{"compound": "β-phase Si3N4 (0001) surface with areal densities of 6.0 NH2/nm² and 6.0 NH/nm²", "system": "band of the scissor of NH2 bonded to Si (one mode per cell) at the reacting site after the step N-MoCl4* + NH3 → N-MoCl3(NH2)* + HCl (earlier: MoCl5 binds at N-H and loses Cl as HCl; one surface proton had also moved), 1.5 nm² cell", "method": "rev-vdW-DF2", "remark": "such values missed their lab check in r2SCAN+rVV10; the product may have lower forms", "harmonic wavenumber [cm-1]": 1485}
{"compound": "Si(001)-(2×1) surface terminated with hydrogen except at the reaction site", "system": "band of the antisymmetric Ge-H stretch of GeH3 bonded to Si (4 modes per cell) at the reacting site after the step Ge2H6(g) → GeH3* + GeH3* (at the two atoms of one dimer (bare Si and bare Si)), 2.4 nm² cell", "method": "GGA-PBEsol", "remark": "the product may have lower forms", "harmonic wavenumber (intensity-weighted mean) [cm-1]": 2081}
{"compound": "(101) surface of α-cristobalite SiO2 with 4.9 NH2 groups per nm²", "system": "band of the bend of NH bonded to Hf and Si (one mode per cell) at the reacting site after the step N-H* + HfCl4 → N-HfCl3* + HCl, 1.6 nm² cell", "method": "HSE06-D3(BJ)", "remark": "such values missed their lab check in r2SCAN+rVV10; one of several forms of this termination; the product may have lower forms", "harmonic wavenumber [cm-1]": 1137}
{"compound": "m-hafnium oxide", "system": "complex formed by a C substitutional on O and a Ta substitutional on Hf, charge +3, at a 3-fold site of O, C1 symmetry, local vibrational mode: the only one, mainly a stretch of Ta-C", "method": "r²SCAN", "remark": "its lab check passed, but had no case like this; the structure may be metastable in r2SCAN", "harmonic wavenumber [cm-1]": 918, "harmonic wavenumber (¹³C in place of ¹²C at the defect's C) [cm-1]": 887}
{"compound": "hydroxylated α-Al2O3(0001), with 15.3 bridging OH per nm²", "system": "band of the bend of OH bonded to two Al (the 3rd highest in wavenumber of 4 such; 2 modes per cell) at the reacting site after the step O-H* + MoOCl4 → O-MoOCl3* + HCl, 1.4 nm² cell", "method": "rev-vdW-DF2", "remark": "such values missed their lab check in r2SCAN+rVV10; the product may have lower forms; less sure, as it couples to atoms that were held", "harmonic wavenumber (intensity-weighted mean) [cm-1]": 822}
{"compound": "HfZrO4", "space_group": "Pc", "system": "C on O's site next to interstitial H, polar orthorhombic phase, Hf and Zr in alternate (001) planes, charge +3, at a 3-fold site of O, C1 symmetry, local vibrational mode: the 3rd highest of 5, a bend or wag of H across its bond to C", "method": "RPBE at r2SCAN's lattice", "remark": "the structure may be metastable in r2SCAN", "harmonic wavenumber [cm-1]": 1164}
{"compound": "AlN(10-10) surface with each top-layer Al capped by one NH2 and each top-layer N by one H", "system": "band of the torsion of CH3 bonded to N (mixed with the torsion of CH3 bonded to C; one mode per cell) at the reacting site after the step N-H* + Hf(NEtMe)4 → N-Hf(NEtMe)3* + HNEtMe, 0.9 nm² cell", "method": "rev-vdW-DF2", "remark": "the product may have lower forms; less sure, as it couples to atoms that were held", "harmonic wavenumber [cm-1]": 301}
{"compound": "4H-silicon carbide", "system": "complex formed by a C-on-Si antisite and H in an interstitial position, 4H polytype, charge 0, Cs symmetry, local vibrational mode: the 3rd highest of 5, a bend or wag of H across its bond to C", "method": "HSE06 at r2SCAN's lattice", "harmonic wavenumber [cm-1]": 1012}